DFT results

compound  space group  system  functional  remark  result
Gd$_2$Os (110) surface  #225  -  r2SCAN+rVV10  -  work function Φ 3.00 eV
Mg$_2$Si (dimagnesium silicide)  #62  point defect S$_{i}$  r2SCAN meta-GGA  with the framework broken  E$_{bind}$ (single S interstitial) 1.09 eV
Zr$_6$AlO  #148  -  r2SCAN meta-GGA  -  mean atomic volume 19.8 Å³ per atom
Ni5Pd3  P4/mmm  -  r2SCAN meta-GGA  -  mean E$_{vac}$ for a set of vacancies 1.21 eV